Computed values

Compound; Case; Theory; Remark; Stable defect charge from VBM to CBM of amorphous In2O3 [e]
extra H atom at an interstitial site near the amorphous HfO2/amorphous In2O3 interface; on the a-HfO2 side, 0.9 Å from interface 2, bonds: 1 O at charge +1, 2 In at charge -1; TASK; "one site in one model; shallow levels aren't counted"; 1